Calculated properties

Calculations on the neutral point defect Ti_i in trigonal Ti2C [P-3m1, trigonal] (27-atom host supercell) with r2SCAN yield a maximum host-atom displacement Δr_max of 0.189 Å.

Calculations on the neutral point defect H_i in trigonal Y3Au2Ag3 [P31m, trigonal] (24-atom host supercell) with r2SCAN yield a maximum host-atom displacement Δr_max of 0.269 Å.

Calculations on the neutral point defect C_i in orthorhombic Ca3Pt3Cu [Cmcm, orthorhombic] (42-atom host supercell) with r2SCAN yield a maximum host-atom displacement Δr_max of 0.483 Å.

Calculations on a neutral H interstitial in La6CO5 [C2/m] (36-atom cell) with r2SCAN yield a maximum host-atom displacement Δr_max of 0.173 Å.

With r2SCAN, we obtain for the neutral point defect Zr_Si (14-fold site) in orthorhombic ZrTiGeSi3 [C2221, orthorhombic] (36-atom host supercell) a maximum host-atom displacement Δr_max of 0.238 Å.

Calculations on the neutral point defect Sc_i in monoclinic Sc2Ga2GeO8 [C2/m, monoclinic] (26-atom host supercell) with r2SCAN yield a maximum host-atom displacement Δr_max of 1.754 Å.

Calculations on the neutral point defect H_i in monoclinic Y2MnNiO6 [C2/m, monoclinic] (40-atom host supercell) with r2SCAN yield a maximum host-atom displacement Δr_max of 0.136 Å.

Calculations on a neutral Ag interstitial in TiAgF6 [P-1] (32-atom cell) with r2SCAN yield a maximum host-atom displacement Δr_max of 0.598 Å.

Calculations on a neutral N interstitial in TiPd8 [I4/mmm] (27-atom cell) with r2SCAN yield a maximum host-atom displacement Δr_max of 0.131 Å.

Calculations on a neutral Cu interstitial in MnAt2 [C2/m] (36-atom cell) with r2SCAN+rVV10 yield a maximum host-atom displacement Δr_max of 0.064 Å.

Calculations on the neutral point defect Cu_i in rhombohedral RaB2PbO6 [R-3, rhombohedral] (30-atom host supercell) with r2SCAN yield a maximum host-atom displacement Δr_max of 0.898 Å.

With r2SCAN, we obtain for the neutral point defect H_i in rhombohedral BaCaRu2O8 [R-3, rhombohedral] (36-atom host supercell) a maximum host-atom displacement Δr_max of 1.280 Å.

Calculations on the neutral point defect Bi_La in tetragonal La2Pd2Bi [P4/mbm, tetragonal] (30-atom host supercell) with r2SCAN yield a maximum host-atom displacement Δr_max of 0.374 Å.

Calculations on the neutral point defect Sr_i in tetragonal SrScSb [P4/nmm, tetragonal] (24-atom host supercell) with r2SCAN yield a maximum host-atom displacement Δr_max of 0.329 Å.

With r2SCAN, we obtain for the neutral point defect H_i in orthorhombic KGa [Pnma, orthorhombic] (32-atom host supercell) a maximum host-atom displacement Δr_max of 0.163 Å.

With PBEsol, we obtain for a neutral B vacancy (3-fold site) in CsB3H8 [Cmcm] (72-atom cell) a maximum host-atom displacement Δr_max of 1.294 Å.